formula, space group, case, theory, result
Cd3HgSe2Te2, Pmm2, "-3% biaxial strain in the (001) plane, other dimensions held", DFT (LDA), mean nearest-neighbor separation 2.629 Å; shortest Te–X distance (X in the first shell) 2.709 Å; first-shell Te bond distance (max.) 2.720 Å
tungsten trioxide, Cmcm, +2.4% uniaxial strain along [001], DFT-PBE, strain energy per atom 8.912 meV/atom; uniaxial stress (tension positive) 8.632 GPa
GaAlAsSb, P3m1, -, DFT-PBEsol, bulk modulus K 61 GPa
FeCoPtNi, Pmmm, -, EAM (force field), G_Hill 51.72 GPa; Hill Young's modulus E_H 142.0 GPa
Sn3GeSi2N8, Pm, +0.8% biaxial strain in the (010) plane, PBE+D3(BJ), conduction-band effective mass 0.24 m_0
YSc2N3, P2/m, -, SCAN, harmonic average of the effective mass of holes over crystal directions 0.357 m_0
LiCuF2, P4/mmm, -, DFT-PBE, volume per atom 11.1 Å³ per atom
indium antimonide, -, "+1% uniaxial strain along [111], other dimensions held", PET-MAD-S 1.6 (machine-learned potential), minimum optical phonon frequency ω_min at the Γ point (imaginary modes negative) 171.7 1/cm
SrPbCuO3, Imm2, at 2.5 GPa, DFT-PBE, D(E) averaged from about 0.2 eV below to about 0.2 eV above E_F 0.124 states/eV per atom
Cs2Pb2Cl3Br3, P4mm, at 1 GPa, DFT-PBEsol, volume per atom 36.7 Å³ per atom
Ga4SbP3, P-43m, -, DFT-PBE, volume per atom 23.0 Å³ per atom
PbSi4C3Ge2, R3m, at 6 GPa, rev-vdW-DF2, D(E) averaged from about 0.2 eV below to about 0.2 eV above E_F 0.201 states/eV per atom